Simulation summary

At the r²SCAN+rVV10 level, a Zn atom (bonded to 2 C, and to Hf of the surface) of intact adsorbed ZnEt2 on amorphous HfO$_2$ with a surface fluorine density of 6.7 nm⁻² (surface concentration Γ = 0.84 nm⁻²) (remark: one small patch, and a learned potential made the glass; the surface is metastable, as it has a lower form; a bond of the surface opens) shows a Zn-C bond length (min) of 1.95 Å, a maximum bond distance r$_{max}$(Zn–C) of 2.00 Å, a zinc–hafnium bond distance to the surface of 2.94 Å and a perpendicular height above the outermost heavy atom of the adsorbate-free substrate of -0.9 Å.